Calculated properties

We ran r²SCAN + a Boltzmann size-effect model on YAu2Si2 [I4/mmm] ((100) top surface, current in that plane and perpendicular to [010], single crystal with fully diffuse surfaces) (remark: not checked against measurements; its bulk resistivity comes from a calculation that missed its lab check) and found that its ρ_film (5 nm, 295 K) is 30.9 uOhm cm, its ρ_film (10 nm, 295 K) is 24.5 uOhm cm and its ρ_film (20 nm, 295 K) is 21.0 uOhm cm.
When LuIr3B2 [P6/mmm] ((11-20) top surface, current along [0001], single crystal with fully diffuse surfaces) is calculated with RPBE + a Boltzmann size-effect model (remark: not checked against measurements; its bulk resistivity comes from a calculation that missed its lab check; the phonons aren't converged; the lattice has imaginary phonons at 295 K in one or more functionals), the ρ_film (5 nm, 295 K) is 32.5 uOhm cm, the ρ_film (10 nm, 295 K) is 30.5 uOhm cm and the ρ_film (20 nm, 295 K) is 29.5 uOhm cm.
We ran r²SCAN + a Boltzmann size-effect model on Cu2La [P6/mmm, No. 191] ((0001) surface orientation, in-plane transport direction orthogonal to [11-20], no grain boundaries, purely diffuse surface scattering) (remark: not checked against measurements; its bulk resistivity comes from a calculation that missed its lab check) and found that its ρ_film (5 nm, 295 K) is 22.1 uOhm cm, its ρ_film (10 nm, 295 K) is 19.3 uOhm cm and its ρ_film (20 nm, 295 K) is 17.9 uOhm cm.
When Mo3Al8 [C2/m, No. 12] (J ∥ [010] on (101), single crystal, Fuchs-Sondheimer-type diffuse surfaces with p = 0) is calculated with r²SCAN + a Boltzmann size-effect model (remark: not checked against measurements; its bulk resistivity comes from a calculation that missed its lab check; it has a gap in HSE06, so may be no metal), the ρ_film (5 nm, 295 K) is 1430 uOhm cm, the ρ_film (10 nm, 295 K) is 996 uOhm cm and the ρ_film (20 nm, 295 K) is 724 uOhm cm.
When Co2HfSi2 [I4/mmm, No. 139] ((101) surface orientation, in-plane transport direction orthogonal to [010], no grain boundaries, purely diffuse surface scattering) is calculated with r²SCAN + a Boltzmann size-effect model (remark: not checked against measurements; its bulk resistivity comes from a calculation that missed its lab check), the ρ_film (5 nm, 295 K) is 16.5 uOhm cm, the ρ_film (10 nm, 295 K) is 12.7 uOhm cm and the ρ_film (20 nm, 295 K) is 10.7 uOhm cm.
We ran r²SCAN + a Boltzmann size-effect model on InPd3 [Pm-3m, No. 221] (J ∥ [001] on (110), single crystal, Fuchs-Sondheimer-type diffuse surfaces with p = 0) (remark: not checked against measurements; its bulk resistivity comes from a calculation that missed its lab check) and found that its ρ_film (5 nm, 295 K) is 20.2 uOhm cm, its ρ_film (10 nm, 295 K) is 15.5 uOhm cm and its ρ_film (20 nm, 295 K) is 12.7 uOhm cm.
When In3Pd2 [P-3m1, No. 164] (single-crystalline, specularity parameter p = 0, average over crystal orientations) is calculated with r²SCAN + SOC + a Boltzmann size-effect model (remark: not checked against measurements; its bulk resistivity comes from a calculation that missed its lab check), the ρ_film (5 nm, 295 K) is 23.4 uOhm cm, the ρ_film (10 nm, 295 K) is 16.7 uOhm cm, the ρ_film (20 nm, 295 K) is 13.0 uOhm cm and the ρ_film (50 nm, 295 K) is 10.6 uOhm cm.
When Ru2MgSc3 [P4/mmm, No. 123] (single-crystalline, specularity parameter p = 0, average over crystal orientations) is calculated with r²SCAN + a Boltzmann size-effect model (remark: not checked against measurements; its bulk resistivity comes from a calculation that missed its lab check), the ρ_film (5 nm, 295 K) is 25.0 uOhm cm, the ρ_film (10 nm, 295 K) is 18.4 uOhm cm, the ρ_film (20 nm, 295 K) is 15.0 uOhm cm and the ρ_film (50 nm, 295 K) is 13.0 uOhm cm.